formula, theory, remark, result
scission of surface-bound CHNH into surface-bound CH and NH on Rh(111), harmonic transition-state theory on optB88-vdW//rev-vdW-DF2, the same calculation in rev-vdW-DF2 missed its lab check on barriers, "log₁₀ of the forward rate constant kf (s⁻¹) at 200 °C 2.1; log₁₀ of the forward rate constant kf (s⁻¹) at 300 °C 4.0; log₁₀ of the forward rate constant kf (s⁻¹) at 400 °C 5.4; log₁₀(k_−1/s⁻¹), reverse step, per site with θ = 1 for each reacting adsorbate, T = 300 °C -1.5"
*Mo(CO)₆ + *O → *Mo(CO)₅ + *CO₂ on Mo(110), harmonic transition-state theory on optB88-vdW//rev-vdW-DF2, "the same calculation in rev-vdW-DF2 missed its lab check on barriers; a lower path, on which other bonds change too, may exist", "common logarithm of the rate constant of the forward reaction in s⁻¹ per site, at 200 °C and unit coverages -4.4; common logarithm of the rate constant of the forward reaction in s⁻¹ per site, at 300 °C and unit coverages -1.2; common logarithm of the rate constant of the forward reaction in s⁻¹ per site, at 400 °C and unit coverages 1.0; log₁₀(k_−1/s⁻¹), reverse step, per site with θ = 1 for each reacting adsorbate, T = 300 °C 3.5"
"loss of one H atom from adsorbed CH₃C(CH₂)CH₃ to the Ru(101̄1) surface, leaving CH₃C(CH)CH₃* and H*", harmonic transition-state theory on RPBE//rev-vdW-DF2, -, "log₁₀ of the forward rate constant kf (s⁻¹) at 200 °C 10.4; log₁₀ of the forward rate constant kf (s⁻¹) at 300 °C 10.9; log₁₀ of the forward rate constant kf (s⁻¹) at 400 °C 11.3; log₁₀(k_−1/s⁻¹), reverse step, per site with θ = 1 for each reacting adsorbate, T = 300 °C 6.8; base-10 logarithm of the reactive sticking coefficient at 300 °C -3.4"
"loss of one H atom from adsorbed CHF₂ to the Ir(211) surface, leaving CF₂* and H*", harmonic transition-state theory on r²SCAN+rVV10//rev-vdW-DF2, the same calculation in rev-vdW-DF2 missed its lab check on barriers; the saddle is mainly another motion than the bond's breaking, "log₁₀ of the forward rate constant kf (s⁻¹) at 200 °C 10.0; log₁₀ of the forward rate constant kf (s⁻¹) at 300 °C 10.4; log₁₀ of the forward rate constant kf (s⁻¹) at 400 °C 10.7; log₁₀(k_−1/s⁻¹), reverse step, per site with θ = 1 for each reacting adsorbate, T = 300 °C 2.2"
"loss of one H atom from adsorbed CH₃CH(CH₂)CH₃ to the Al/Ir-terminated IrAl(110) surface, leaving CH₃CH(CH₂)CH₂* and H*", harmonic transition-state theory on RPBE//rev-vdW-DF2, -, "log₁₀ of the forward rate constant kf (s⁻¹) at 200 °C 6.7; log₁₀ of the forward rate constant kf (s⁻¹) at 300 °C 7.6; log₁₀ of the forward rate constant kf (s⁻¹) at 400 °C 8.3; log₁₀(k_−1/s⁻¹), reverse step, per site with θ = 1 for each reacting adsorbate, T = 300 °C 6.1"